First-principles data

| crystal | space group | theory | remark | enthalpy of mixing ΔH_mix from the P63mc end members ZrS₂ and ZrSe₂ [meV per atom] |
|---|---|---|---|---|
| monoclinic Zr₄Se₃S₅ | Cm, monoclinic | optB88-vdW | doubtful: it includes the strain energy of another functional's geometry | 2.672 |